Calculated properties

Ar at the Σ3 (110) twist grain boundary in bcc Mo, most stable site, one solute atom per 0.84 nm² / r²SCAN / shortest Ar-Mo distance from the solute 2.49 Å / Bader charge of the Ar solute -0.29 e / Voronoi volume of the Ar solute 16.8 Å³